| Formula | Space group | System | Theory | Remark | Isotropic ⁸⁹Y hyperfine coupling a [MHz] | Axial ⁸⁹Y hyperfine coupling b (A∥ = a + 2b) [MHz] |
|---|---|---|---|---|---|---|
| cubic Y2O3 | Ia-3 | Al on Y's site next to interstitial H, charge +2, spin 1/2, on the Y site with 6 O at a mean 2.28 Å, about C1 symmetry, nucleus: Y with 6 O at 2.23 to 2.37 Å, 2.25 Å from the atom with the most spin | HSE | the isotropic part lacks core polarization | 8.53 | 0.18 |